{"compound": "the reaction CH3OH* → CH2OH* + H* on Ru(10-15) precovered with 1.2 dmbd per nm²", "system": "1.69 nm² cell, dmbd: 2,3-dimethylbutadiene", "method": "harmonic transition-state theory on RPBE//rev-vdW-DF2", "200 °C forward rate constant, log10(k/s⁻¹)": 6.9, "300 °C forward rate constant, log10(k/s⁻¹)": 7.7, "400 °C forward rate constant, log10(k/s⁻¹)": 8.3, "lg(k_rev/s⁻¹) at 300 °C, site-normalised, unit coverages": 4.3}
{"compound": "reaction IrCp(CO)2* → Ir(cyclo[CCHCHCHCH])(CO)2* + H* on Ir(111)", "method": "harmonic transition-state theory on RPBE//rev-vdW-DF2", "remark": "an adsorbate's ring lies on the surface, and has nearly left its metal", "200 °C forward rate constant, log10(k/s⁻¹)": 7.2, "300 °C forward rate constant, log10(k/s⁻¹)": 8.3, "400 °C forward rate constant, log10(k/s⁻¹)": 9.1, "lg(k_rev/s⁻¹) at 300 °C, site-normalised, unit coverages": 4.1}